{"compound": "an extra H atom in amorphous Ta75Si25", "system": "mean over cells, without zero-point energy", "method": "RPBE on rescaled r²SCAN geometries", "remark": "the same calculation in r2SCAN missed its lab check on diffusion barriers; a learned potential made the glass", "solution energy per atom at the most stable site relative to H₂ gas [eV]": -0.29}
{"compound": "amorphous indium-zinc oxide (1:2 In:Zn)", "system": "O atom (bonded to 2 In and 2 Zn; 3.46 Å from the defect) at interstitial H (charge +1; as a hydroxyl; nearest metals Zn at 2.5 Å, Zn at 2.5 Å, Zn at 2.7 Å, Zn at 2.7 Å and In at 2.8 Å)", "method": "r²SCAN", "remark": "not checked against measurements; a learned potential made the glass; without the cell's charged background, about 0.2 eV higher per unit of positive charge; with the core hole its sign may differ", "initial-state oxygen 1s core-electron binding energy minus its mean value in the film without defects [eV]": 0.55, "O 1s binding energy shift in the initial-state approximation, relative to the same atom without the defect [eV]": 0.09}
{"compound": "+1.5% in-plane-strained GaN(101̄0) with no spectator adsorbates", "system": "reaction NH3(g) + CH3* → NH2* + CH4(g) (exchange with a surface group; the molecule's H atom bonds to the surface group's C atom, and the rest of the molecule stays on the surface) at a surface Ga atom, adjacent N-H group, surface supercell of 1.35 nm²", "method": "transition-state theory on rev-vdW-DF2//r²SCAN+rVV10", "remark": "not checked against measurements", "decadic logarithm of the rate per available site in 1/s, from the gas phase over the barrier, at 1 Torr and 700 °C": 1.5, "decadic logarithm of the rate per available site in 1/s, from the gas phase over the barrier, at 1 Torr and 900 °C": 1.6, "decadic logarithm of the rate per available site in 1/s, from the gas phase over the barrier, at 1 Torr and 1100 °C": 1.7, "log10(k/s⁻¹) from the adsorbed state at 700 °C": 5.6, "log10(k/s⁻¹) from the adsorbed state at 900 °C": 6.9, "log10(k/s⁻¹) from the adsorbed state at 1100 °C": 7.8}
{"compound": "hydroxylated α-cristobalite SiO₂(101) (single silanols, 4.9 OH/nm²)", "system": "reaction O-InMe2* + glycol → O-InMe(OCH2CH2OH)* + CH4 (co-reactant's ligand exchange; following O-H* + InMe3 → O-InMe2* + CH4; the grafted In is bonded to one O and one OH of the surface), slab area 1.63 nm² per cell", "method": "r²SCAN+rVV10", "remark": "includes a rearrangement of the surface", "ZPE correction to the pre-reaction adsorption energy [eV]": 0.00}
{"compound": "amorphous-phase SrTiO₃", "system": "reaction Ti-O + H2 → Ti-H + H-O of one molecule with one Ti-O bond, at one 1.8 Å bond picked as typical, with the attacked Ti bonded to 4 O, and the leaving O to 1 Ti and 4 Sr at angles of 83°, 86°, 106° and 120° to the bond", "method": "r²SCAN on r²SCAN+rVV10 geometries", "remark": "not checked against measurements; a learned potential made the glass; the search is unsure in glasses with a metal", "energy of the pre-reaction complex relative to the gas-phase molecule and the bare glass [eV]": -0.03}
{"compound": "Hf(NEtMe)4 adsorbed on Si(100)-(2×1), with one F on each dimer atom", "system": "coverage 0.42 per nm², intact", "method": "r²SCAN+rVV10", "remark": "partly dissociated, with a bond stretched by over 18%; at best metastable, as a reacted form is lower in r2SCAN+rVV10", "slab deformation energy [eV]": 2.52, "adsorbate distortion energy [eV]": 1.70, "ΔE_int of the deformed adsorbate and slab [eV]": -5.45, "ΔE_c,nl on adsorption (nonlocal dispersion term) [eV]": -0.87}
{"compound": "Ru(CO)₃ adsorbed on the Al/Ru-terminated RuAl(110) surface", "method": "rev-vdW-DF2", "remark": "this method missed its lab check", "energy of formation from Ru(s), CH₄(g), H₂O(g) and H₂(g) [eV]": 3.35}
{"compound": "O interstitial in amorphous In-Ga-Zn-O (In:Ga:Zn = 3:1:2)", "system": "average over sites", "method": "r²SCAN", "remark": "a learned potential made the glass; not checked against measurements; it may sooner change its charge at most sites; a lower hop is often missed", "lowest single-hop barrier (charge 0, the O-O bond passes to another pair of O) [eV]": 1.00}